Simulation summary

compound; system; theory; PBE0 band gap with 45% exact exchange [eV]; experiment
rock-salt cesium fluoride; share: 45; PBE0 with 45% exact exchange; 10.21; band gap = 10.0 eV